Calculated properties

amorphous InGaZnO4 (a-InGaZnO4), Ga atom (neighbours O at 1.82, 1.88 and 1.90 Å; nearest metal Zn at 2.80 Å; 3.0 Å from the defect) with the most spin in its sphere at an O vacancy holding one H (charge 0; as H on metal; the missing O was bonded to 2 Ga and 1 Zn; nearest metals Ga at 1.9 Å, Zn at 2.5 Å, Ga at 2.9 Å, Ga at 3.0 Å and In at 3.6 Å) | HSE06 on r²SCAN geometries (remark: not checked against measurements; a learned potential made the glass; this method's Ga and In couplings were 30 to 70% too small in two measured radicals; the isotropic part lacks core polarization; this form is never the stable one in HSE06) | isotropic average Tr(A)/3 of the ⁶⁹Ga hyperfine tensor 2205 MHz | smallest-magnitude ⁶⁹Ga A-tensor principal value 2125 MHz | ⁶⁹Ga hyperfine coupling Ayy (intermediate-magnitude principal value) 2128 MHz | largest-magnitude principal value of the ⁶⁹Ga hyperfine tensor 2363 MHz
amorphous Ga2O3, Ga atom (neighbours O at 1.86, 1.88, 1.91, 1.99 and 2.06 Å; nearest metal Ga at 2.95 Å; 4.65 Å from the defect) at an O vacancy (charge +1; the missing O was bonded to 3 Ga; nearest metals Ga at 1.7 Å, Ga at 2.0 Å, Ga at 2.3 Å, Ga at 3.3 Å and Ga at 3.3 Å) | LAK on r²SCAN geometries (remark: not checked against measurements; a learned potential made the glass; the isotropic part lacks core polarization; this form is never the stable one in HSE06) | isotropic average Tr(A)/3 of the ⁶⁹Ga hyperfine tensor 60.2 MHz | smallest-magnitude ⁶⁹Ga A-tensor principal value 57.6 MHz | ⁶⁹Ga hyperfine coupling Ayy (intermediate-magnitude principal value) 57.8 MHz | largest-magnitude principal value of the ⁶⁹Ga hyperfine tensor 65.1 MHz